formula  symmetry  system  method  remark  result  experiment
hcp lanthanum  P63/mmc, #194  (0001) facet, 14.9 Å thick  rev-vdW-DF2  doubtful: it includes the strain energy of another functional's geometry  surface formation energy 0.9 J m⁻²  -
ZnSiBi2  R3m  -  PET-MAD-S 1.6 (machine-learned potential)  -  VRH shear modulus G 19.71 GPa; E_VRH 51.17 GPa; C11 74.98 GPa; C12 36.41 GPa; C13 22.33 GPa; C33 70.45 GPa  -
zirconium trialuminide (ZrAl3)  C2/m, #12  Ti substitutional on Zr, site fraction 1/8  r2SCAN  -  DOS near EF (about ±0.4 eV) 0.263 states/eV per atom  -
rutile SnO2  P42/mnm  (001) surface, 6.4 Å film  HSE06@PBE  -  calculated min. direct gap 2.444 eV  SnO2 (P42/mnm): band gap 3.5 eV (n-type electrode)
InGa2AlO6  R3, #146  -  SevenNet-l3i5 (machine-learned potential)  -  C44 69.81 GPa; highest Gamma-point phonon wavenumber of the calculated cell 647.4 cm^-1; energy relative to the composition-weighted average of In3AlO6 and Ga3AlO6 in their R3 forms 16.22 meV atom⁻¹; Poisson's ratio from the Hill-averaged bulk and shear moduli 0.310; vL (polycrystal) 7.031 km/s; vt (polycrystal) 3.687 km/s  -
nickel (Ni)  -  -  PBEsol  -  total magnetic moment per atom 0.6 μB/atom  saturation moment per atom 0.606 μB (extrapolated to 0 K)
CdI2-type hafnium disulfide  -  -  vdW-DF-cx  -  mean atomic volume 22 Å³/atom  -
Pt2Ga3  P-3m1, #164  (0001) facet, 5.2 Å thick  PBEsol  -  vacuum work function 4.6 eV  -
Mg4ZnS5  C2/m, #12  neutral S vacancy (next to 6 Mg), cell size N_atoms = 30  PBE  -  mean outward NN displacement Δr around the defect -0.061 Å; maximum host-atom displacement Δr_max 0.069 Å  -
potassium (K)  -  slab model of the (111) surface, ~12 Å thick, outermost K replaced by In  LDA  doubtful  DOS near EF (about ±0.2 eV) 1.305 states/eV per atom  -
Al2AsSb  R3m  (11-20) surface, 8.5 Å film  PBE  -  E_vac − E_CBM 4.1 eV  -
YTaBr4Cl4  P2, #3  -  PBE+D3(BJ)  -  D_calc 3.973 g/cc; average nearest-neighbor distance 2.469 Å; a 6.376 Å; lattice constant b 7.679 Å; unit cell dimension c 6.401 Å; interaxial angle β in the conventional cell 102.8 degrees  -
calcium nitride bromide (Ca2NBr)  R-3m, #166  neutral interstitial Br, 28-atom supercell, +2.25% in-plane biaxial strain, (0001)-oriented in the ordered crystal's frame  PBEsol  -  total spin magnetic moment of the cell 1 Bohr magnetons; highest spin magnetic moment among all atomic sites 0.598 Bohr magnetons  -
magnesium chloride (MgCl2)  Pmma, #51  2D sheet, 2L  rev-vdW-DF2  -  cleavage energy Ecl 0.2 J m⁻²  -
HfMoN2  P-6m2  (11-20) surface, 5.9 Å film  PBE  doubtful: it includes the strain energy of another functional's geometry  surface formation energy 2.2 J m⁻²  -
CdZn4S4Te  R3m, #160  (11-20) facet, 6.0 Å thick  PBE+D3(BJ)  -  E_vac − E_CBM 3.5 eV  -
sodium iron arsenide (NaFeAs)  P4/nmm, #129  (100) facet, 7.9 Å thick  PBE  doubtful  DOS near EF (about ±0.2 eV) 1.267 states/eV per atom  -
Ga3PAsSb  Imm2, #44  (010) facet, 6.1 Å thick  HSE06  doubtful  vacuum work function 4.7 eV  -
InBi  F-43m  (110) surface, 19.4 Å film  PBE  -  average nearest-neighbor distance 2.956 Å; slab thickness between the outermost nuclei 17.58 Å; closest atom–atom distance 2.939 Å  -
WMo2ReS8  Pm, #6  -  PBEsol  doubtful  DOS near EF (about ±0.4 eV) 0.317 states/eV per atom  -
Co2GaAl  P4/mmm, #123  (110) facet, 6.1 Å thick  LDA  -  vacuum work function 5.0 eV  -
Nb4C3N2  C2/m  -  PBE  -  mean atomic volume 13 Å³/atom  -
titanium nitride (TiN)  -  (001) facet, 8.4 Å thick  PET-MAD-S 1.6 (machine-learned potential)  -  surface formation energy 1.3 J m⁻²  -
VSiC2  R3m, #160  (11-20) facet, 9.2 Å thick  LDA  -  vacuum work function 4.8 eV  -
SiGe2N4  P21/m, #11  (010) facet, 6.0 Å thick  PBE0@PBE  -  ionization energy 7.4 eV  -
MgZnTe2  P3m1, #156  (11-20) facet, 8.8 Å thick  HSE06@PBE  -  calculated energy band gap 3.1 eV  -
RhPt  P4/mmm  -  PBEsol  -  E_form 0.0 eV per atom  -
Cs3TeF  Pm-3m, #221  neutral Te vacancy, cell size N_atoms = 35  PBE  -  mean outward NN displacement Δr around the defect 0.083 Å; maximum host-atom displacement Δr_max 0.100 Å  -
Cu3AgO2  R-3m, #166  -  WC  doubtful: it includes the strain energy of another functional's geometry  energy relative to the composition-weighted average of Cu2O and Ag2O in their Pn-3m forms -30.71 meV atom⁻¹  -
SnBiSbTe4  R3m, #160  neutral Te on the Bi site, cell size N_atoms = 28  rev-vdW-DF2  -  mean outward NN displacement Δr around the defect -0.018 Å; maximum host-atom displacement Δr_max 0.121 Å  -
LiFeVO4  Cmcm, #63  -  PBEsol  -  total magnetic moment per atom 0.6 μB/atom  -
TaNbRu6  P4/mmm, #123  neutral Ta vacancy, 32-atom supercell, elemental reference states  SevenNet-0 (machine-learned potential)  -  formation energy 3.7 eV  -